With r2SCAN, we obtain for the point defect Zn_Cr in C11b Cr2Al in I4/mmm (on 1 of 18 sublattice sites) a ΔE_sub of 0.49 eV.
Calculations on the point defect Ge_Cu in CuBS2 in I-42d (on 1 of 8 sublattice sites) with r2SCAN+rVV10 yield a ΔE_sub of 4.26 eV.
With r2SCAN, we obtain for the point defect Te_Se in Cd3S2Se in Fdd2 (on 1 of 4 sublattice sites) a ΔE_sub of 0.55 eV.
With PBEsol, we obtain for the point defect Mn_Sn in Ta3Sn in Pm-3n (on 1 of 8 sublattice sites) a ΔE_sub of 0.47 eV.
With SevenNet-l3i5 (machine-learned potential), we obtain for Ge substituting for Si in A15 Nb3Si in Pm-3n (1 in 8) a ΔE_sub of 0.31 eV.
With r2SCAN, we obtain for the point defect Au_Pt (site 4 of 4) in La7RuPt4 in Cm (on 1 of 12 sublattice sites) a ΔE_sub of 0.92 eV.
Calculations on the point defect P_S in AgInGeS4 in I-4 (on 1 of 20 sublattice sites) with r2SCAN yield a ΔE_sub of 1.81 eV.
With SevenNet-l3i5 (machine-learned potential), we obtain for the point defect Au_Cu (site 1 of 2) in Ag3Cu4 in R3 (on 1 of 16 sublattice sites) a ΔE_sub of -0.21 eV.
With PBEsol, we obtain for Si substituting for As (site 2 of 3) in In8As3Sb5 in Cm (1 in 9) a ΔE_sub of 1.18 eV.
With PBEsol, we obtain for Zr substituting for Y (8-fold site) in Y3Pd2Ga in P4/mmm (1 in 12) a ΔE_sub of 0.67 eV.
With r2SCAN, we obtain for the point defect Al_Hg (site 2 of 2) in CdHg4Te5 in Cm (on 1 of 12 sublattice sites) (remark: doubtful) a ΔE_sub of -0.22 eV.
With N12, we obtain for the point defect Sb_Te in BeCu2SiTe4 in I-42m (on 1 of 16 sublattice sites) (remark: doubtful: it includes the strain energy of another functional's geometry) a ΔE_sub of 0.72 eV.